{"formula": "(111) surface of germanium with every outermost atom terminated by a single hydrogen atom", "case": "etch step (*Ge)3GeH + HF(g) + HF(g) → (*Ge)3GeF + HF(g) + H2(g) (HF replacing H, with a second HF as the proton's relay), 1.25 nm² surface cell", "xc": "r2SCAN+rVV10", "remark": "its k-points omit Γ, so the gap may be too wide", "E_LUMO of the reacted slab (E_vac = 0, any gas product removed) [eV]": -3.51}
{"formula": "the gas-phase dissociative electron attachment e⁻ + SbCl2(NMe2) → SbCl(NMe2)⁻ + Cl", "xc": "r2SCAN-D4//ωB97X-D3(BJ)", "remark": "not checked against measurements", "0 K thermochemical limit for the reaction [eV]": 2.08}